Computed values

When the reaction MoO2(acac)2 → MoO(acac)2* + O* (MoO2(acac)2 = bis(acetylacetonato)dioxomolybdenum) at a full inhibitor layer of acetylacetone (enol) (bound by Hacac → C5H7O2* + ½ H2; 3.3 per nm²) on clean (110) facet of Mo (1.54 nm² of surface per supercell) is calculated with optB88-vdW//r2SCAN+rVV10 (remark: not checked against measurements; from a constrained structure, not a true saddle; the inhibitors move aside, over an unknown barrier; the top may be a constrained point on the way into the layer), the transition-state energy relative to the separated reactants is 0.15 eV and the shift of the transition-state energy by the inhibitor, inhibited less uninhibited surface, each at its best site is 5.82 eV.
We ran r²SCAN on S_Cu at the metastable Σ5 (310)[001] STGB in θ-CuAl2 (substitutional at a Cu site 1.4 Å from the GB plane, one solute per 0.91 nm²) (remark: not checked against measurements; the solute relaxes over 1 Å off that site) and found that its solute binding energy relative to a substitutional site in bulk CuAl2, negative if bound is -1.02 eV.
We ran harmonic transition-state theory on optB88-vdW//rev-vdW-DF2 on the reaction Al(hfac)(CH3)2* → Al(hfac)(CH3)* + CH3* on Rh(111) (hfac: hexafluoroacetylacetonate) (remark: the same calculation in rev-vdW-DF2 missed its lab check on barriers; a bond is so stretched that an adsorbate may be little more than its pieces; the barrier may be far too high, as the path may not begin at the reactant's lowest pose; the path may not begin at the reactant's pose) and found that its log10 of the rate constant of the forward reaction in s⁻¹ at 200 °C is 9.2, its log10 of the rate constant of the forward reaction in s⁻¹ at 300 °C is 9.8 and its log10 of the rate constant of the forward reaction in s⁻¹ at 400 °C is 10.1.
When the gas-phase ligand-exchange reaction InCl3 + Zn(C2H5)2 → In(C2H5)Cl2 + Zn(C2H5)Cl is calculated with ωB97X-D3(BJ), the newly formed In–C bond distance in product 1 is 2.12 Å, the Mayer bond order (MBO) of the newly formed In–C bond in the first product is 1.02, the In Hirshfeld charge (first product) is 0.62 e, the distance between the newly bonded Zn and Cl atoms in the second product is 2.11 Å, the Mayer bond order of the new Zn-Cl bond in the second product is 1.02 and the Hirshfeld partial charge q(Zn) in the second product is 0.50 e.
We ran DD-PBE0 on HSE06 geometries on Si on Hf's site in HfO2 (Pca21) (charge -1, spin 1/2, about C1 symmetry, nucleus: Hf with 7 O at 2.10 to 2.25 Å, 3.28 Å from the atom with the most spin) (remark: the electron may be partly the host's own) and found that its integrated spin magnetization in the atom's Voronoi volume is 0.008 electrons.
When perovskite-phase SrTiO3 with 1 magnesium and 2 tantalum co-substituted for titanium in every 4 formula units (lowest arrangement found, stress-free, space group P-1, pseudocubic axes a ≤ b ≤ c, single domain at 0 K and fixed strain) is calculated with LDA (remark: the same calculation in r2SCAN+rVV10 missed its lab check; functionals disagree over twofold along one direction; omits the quantum motion that keeps real SrTiO3 non-polar), the smallest eigenvalue of the static dielectric tensor is 96.1, the middle principal value of the diagonalised static permittivity tensor is 100 and the largest eigenvalue of the static dielectric tensor is 151.
When the aqueous reaction HF + H10O7Si5 (SMILES O[Si]1(O)O[SiH2]O[SiH2]O[SiH2]O[SiH2]O1) → SiF(OH)2(OSiH2OSiH2OSiH2OSiH2OH) (undissociated molecules at 1 mol/L in pure water, no explicit solvent) is calculated with r2SCAN-D4/SMD//B3LYP-D4 (remark: checked against only a few measurements; the continuum hydrates HF too weakly), the ΔrG(25 °C) is -14.4 kJ mol⁻¹.
We ran r2SCAN molecular dynamics on the recoil ejection of F from the surface of initially bare TiN(100), then modified (N replaced by 3 F: 2.8 per nm²) (outermost F atom with 2 F-Ti bonds to the surface, recoil along the outward surface normal, 0.71 nm² cell, 0 K) (remark: not checked against measurements; the fragment may still share charge with the slab where its flight was stopped; from the kinematics of one elastic head-on hit from behind, so not a sputtering threshold) and found that its minimum incident He ion energy to reach the recoil threshold is 16.2 eV, its minimum incident Ne ion energy to reach the recoil threshold is 9.35 eV, its minimum incident Ar ion energy to reach the recoil threshold is 10.7 eV, its minimum incident Kr ion energy to reach the recoil threshold is 15.5 eV, its minimum incident Xe ion energy to reach the recoil threshold is 21.1 eV and its critical electron-beam energy for recoil ejection is 75.3 keV.
When the initial uptake of HfCl4 after the inhibitor pyridine (100 Pa; a full layer wherever it stays) on pair of bare Cu(111) and, as its reference, amorphous TiO2 with 4.1 OH/nm² (10 Pa precursor partial pressure) is calculated with transition-state theory on optB88-vdW//r2SCAN+rVV10 (no better than guessing on published processes) (remark: r2SCAN+rVV10 missed its lab check on sticking probabilities; first steps on ideal surfaces, not a film's selectivity; one patch of a glass that a learned potential made; the limits are for a further step that takes 1 s or no time; this approach missed its lab check on selectivity; uptake on Cu(111) is rough; uptake on TiO2 may be too high), the lower bound on log10 of the ratio of uptake rates, Cu(111) to TiO2, at 150 °C is -8.1, the lower bound on log10 of the ratio of uptake rates, Cu(111) to TiO2, at 250 °C is -9.6, the lower bound on log10 of the ratio of uptake rates, Cu(111) to TiO2, at 350 °C is -10.6, the upper limit of log10 of the uptake rate on Cu(111) over that on TiO2 at 150 °C is 0.0, the upper limit of log10 of the uptake rate on Cu(111) over that on TiO2 at 250 °C is 0.0 and the upper limit of log10 of the uptake rate on Cu(111) over that on TiO2 at 350 °C is 0.0.
We ran r²SCAN on monoclinic (P21/c) HfO2 with Gd on 6.25% of the cation sites, Ti on 3.12% of the cation sites and compensating vacancies on 1.56% of the O sites (stress-free, one quasi-random Hf29Gd2TiO63 cell) (remark: not checked against measurements; 4f levels left out) and found that its calculated electronic band gap (counting any defect levels) is 3.04 eV.
We ran ωB97M-V//ωB97X-D3(BJ) on gaseous ReO3 (name: rhenium trioxide) and found that its Re 5d character of the orbital vacated on vertical ionization is 47 %, its Re 6s character of the orbital vacated on vertical ionization is 25 %, its O 2p character of the orbital vacated on vertical ionization is 23 %, its fraction of the orbital vacated by vertical ionization not spanned by the occupied free-atom shells is 5 % and its root-mean-square orbital radius r_rms of the electron removed by vertical ionization is 1.4 Å.
We ran B3LYP-D4/C-PCM on the second transition state in the aqueous cleavage of the In-P bond of In(OH)2(H2O)-PH2 (a cluster model of InP) by acid hydrolysis with H3O⁺ (3 further explicit waters, etchant at 1 mol/L, hydrolysis; at this point: In-P breaks) and found that its indium–phosphorus separation along the bond to the leaving group is 3.627 Å and its imaginary-mode frequency νi (magnitude) is 53 1/cm.
When an O atom (bonded to 2 In and 2 Zn; 3.83 Å from the defect) at an O vacancy (charge +2; the missing O was bonded to 2 In and 2 Zn; nearest metals In at 2.2 Å, Zn at 2.3 Å, Zn at 2.4 Å, In at 2.6 Å and Zn at 3.4 Å) in amorphous ternary oxide containing indium and zinc in a mole ratio of 1 to 2 is calculated with r²SCAN (remark: such values missed their lab check; a learned potential made the glass; includes a lasting rearrangement of the glass; the sign means little, as η is near 1), the ¹⁷O quadrupolar coupling constant C_Q is -4.02 MHz and the quadrupole asymmetry parameter η is 1.
We ran HISS on interstitial H near the a-ZrO2/a-Al2O3 interface (depth of 2.8 Å in amorphous ZrO2 from interface 1, 1 O neighbor(s) in charge state +1, 2 Zr neighbor(s) in charge state -1, EF = E_VBM of a-ZrO2, referenced to molecular H2) (remark: one site in one model; its depth differs with its charge; not checked against measurements) and found that its E_f (q = +1) is -4.13 eV.
We ran r²SCAN on an O vacancy holding one H in amorphous InGaZnO4 of low density (5.53 g/cm³) (24 sampled sites that can trap electrons, Fermi level at the conduction band minimum) (remark: a learned potential made the glass; not checked against measurements) and found that its proportion of sites with equilibrium charge state +1 is 100 %.
We ran r²SCAN on SiC (P63mc) (4H, relaxed (pure) shear in the (11-22)[11-2-3] system) and found that its relative volume change at 1.4% shear strain is 0.0 %, its relative volume change at 3.5% shear strain is 0.0 %, its relative volume change at 7% shear strain is 0.0 %, its relative volume change at 10.5% shear strain is 0.0 %, its relative volume change at 14% shear strain is 0.2 % and its relative volume change at 17.5% shear strain is 0.3 %.